Simulation summary

rutile TiO2 with 2 Al for Ti and 1 O vacancy in 16 formula units, lowest arrangement found, (101) film at -1% biaxial strain, space group P1, the ideal rutile cell's axes by r2SCAN+rVV10 (remark: not checked against measurements; the rutile cell can't hold a distortion that may lower it; for one orientation of the dopants; the cell is polar, so this may be a frozen ferroelectric's response; undoped rutile TiO2 comes out much too soft; includes local shifts around the defects) => ionic polarization calculated from formal charges 7.6 μC cm⁻²
Hf-doped rutile TiO₂ (4 Hf replacing Ti in 8 formula units), one SQS realization, zero-stress geometry, s.g. Cm, axes in the parent rutile setting with a ≤ b by r2SCAN+rVV10 (remark: not checked against measurements; the cell is polar, so this may be a frozen ferroelectric's response; undoped rutile TiO2 comes out much too soft; includes local shifts around the defects) => ionic polarization calculated from formal charges 8.7 μC cm⁻²
BaTiO₃ with the perovskite structure, (111) film at 0% biaxial strain, space group Cm, pseudocubic axes a ≤ b ≤ c by GGA-PBEsol (remark: not checked against measurements; functionals give different space groups; the cell is polar, so this may be a frozen ferroelectric's response) => ionic polarization calculated from formal charges 22.6 μC cm⁻²
SrTiO₃ with the perovskite structure, coherent epitaxial (001) film on SrVO₃ substrate, space group I4cm, axes apc ≤ bpc by GGA-PBEsol (remark: not checked against measurements; the cell is polar, so this may be a frozen ferroelectric's response; omits the quantum motion that keeps real SrTiO3 non-polar) => ionic polarization calculated from formal charges 16.8 μC cm⁻²
perovskite SrTiO3 with 1 Y for Ti and 1 F for O in 4 formula units, lowest arrangement found, stress-free, space group P1, pseudocubic axes a ≤ b ≤ c by DFT-LDA (remark: not checked against measurements; the cell is polar, so this may be a frozen ferroelectric's response; omits the quantum motion that keeps real SrTiO3 non-polar; includes local shifts around the defects) => ionic polarization calculated from formal charges 11.9 μC cm⁻²
perovskite (SrTiO₃)_4 containing 3 substitutional Ba at Sr positions, lowest arrangement found, (001) film clamped to the lattice of SrRuO3, space group P4mm, pseudocubic axes a ≤ b by r2SCAN+rVV10 (remark: not checked against measurements; for one orientation of the dopants; the cell is polar, so this may be a frozen ferroelectric's response; omits the quantum motion that keeps real SrTiO3 non-polar; includes local shifts around the defects) => ionic polarization calculated from formal charges 23.6 μC cm⁻²
SrTiO₃ with the perovskite structure, (110) film at -2% biaxial strain, space group Imma, pseudocubic axes a ≤ b by DFT-LDA (remark: not checked against measurements; functionals disagree on whether it's polar; omits the quantum motion that keeps real SrTiO3 non-polar) => ionic polarization calculated from formal charges 0.0 μC cm⁻²
Sn-doped rutile TiO₂ (1 Sn replacing Ti in 8 formula units), pseudomorphic (101) film on SnO₂, P1 symmetry, referred to the ideal rutile axes by DFT-LDA (remark: not checked against measurements; for one orientation of the dopants; the cell is polar, so this may be a frozen ferroelectric's response; undoped rutile TiO2 comes out much too soft; includes local shifts around the defects) => ionic polarization calculated from formal charges 5.5 μC cm⁻²
perovskite (BaTiO₃)_8 containing 4 substitutional Sn at Ti positions, one SQS supercell, zero stress, Cc symmetry, apc ≤ bpc ≤ cpc by GGA-PBEsol (remark: not checked against measurements; the cell is polar, so this may be a frozen ferroelectric's response; includes local shifts around the defects) => ionic polarization calculated from formal charges 9.1 μC cm⁻²
rutile-structured TiO₂, (100) film strained 50% of the way to the lattice of WO2, space group Pnnm, the ideal rutile cell's axes by DFT-LDA (remark: not checked against measurements; undoped rutile TiO2 comes out much too soft) => ionic polarization calculated from formal charges 0.0 μC cm⁻²
In/V co-substituted rutile TiO₂ (1 In and 1 V per 8 f.u., each replacing one Ti), most stable ordering identified (P1), optimized at zero stress, undistorted rutile axes labeled so that a ≤ b by r2SCAN+rVV10 (remark: not checked against measurements; the cell is polar, so this may be a frozen ferroelectric's response; undoped rutile TiO2 comes out much too soft; includes local shifts around the defects) => ionic polarization calculated from formal charges 16.4 μC cm⁻²
perovskite (SrTiO₃)_8 containing 4 substitutional Ba at Sr positions, one SQS supercell, zero stress, Cc symmetry, apc ≤ bpc ≤ cpc by GGA-PBEsol (remark: not checked against measurements; the cell is polar, so this may be a frozen ferroelectric's response; omits the quantum motion that keeps real SrTiO3 non-polar; includes local shifts around the defects) => ionic polarization calculated from formal charges 18.9 μC cm⁻²
perovskite BaTiO₃ with 1 Ti replaced by Ga and 1 O by F in a supercell of 8 formula units, stress-free monoclinic Cm phase, most stable ordering found, pseudocubic frame with a ≤ b ≤ c by r2SCAN+rVV10 (remark: not checked against measurements; the cell is polar, so this may be a frozen ferroelectric's response; includes local shifts around the defects) => ionic polarization calculated from formal charges 19.1 μC cm⁻²
erbium-doped TiO₂ anatase with interstitial hydrogen (1 Er in place of Ti and 1 H_int in 8 formula units), configuration: lowest energy found, stress: zero, space group: Cm, axes: ideal anatase with a ≤ b by r2SCAN+rVV10 (remark: not checked against measurements; functionals disagree on whether it's polar; the cell is polar, so this may be a frozen ferroelectric's response; includes local shifts around the defects) => ionic polarization calculated from formal charges 5.4 μC cm⁻²
SrTiO₃/BaTiO₃ superlattice (perovskite structure, (110) orientation), 1 and 3 cation planes in turn, stress-free, space group Pm, pseudocubic axes a ≤ b by r2SCAN+rVV10 (remark: not checked against measurements; the cell is polar, so this may be a frozen ferroelectric's response; omits the quantum motion that keeps real SrTiO3 non-polar) => ionic polarization calculated from formal charges 21.3 μC cm⁻²
perovskite PbHfO3, stress-free, space group R3c, pseudocubic axes a ≤ b ≤ c by GGA-PBEsol (remark: not checked against measurements; the cell is polar, so this may be a frozen ferroelectric's response) => ionic polarization calculated from formal charges 36.1 μC cm⁻²